DFT results

Formula, System, Method, Remark, Result
bare Ru(0001), "band of the rock of NH2 bonded to two Ru (one mode per cell) at the reacting site after the step NH3 → NH2* + H* (NH3 dissociates at a bond to H), 1.0 nm² cell", r2SCAN+rVV10, such values missed their lab check in r2SCAN+rVV10; the product may have lower forms, harmonic normal-mode frequency 655 cm^-1; harmonic frequency of the deuterated isotopologue (D replacing H) 484 cm^-1
"first transition state in the aqueous oxidation of the Si-Si bond of SiHF-Si on an edge of a ten-atom cage cut from silicon and capped with H, as on a (100) face (a cluster model of silicon) by H2O2", "3 further explicit waters, etchant at 1 mol/L, multistep oxidation; at this point: Si-O forms and H transfer", ωB97M-V/SMD//B3LYP-D4, -, Wiberg bond index of the Si–Si bond to the leaving group 0.92; IAO atomic charge at the Si centre 0.80 e; charge of the departing Si atom in the intrinsic atomic orbital basis -0.01 e; Wiberg index of the developing Si···O bond 0.35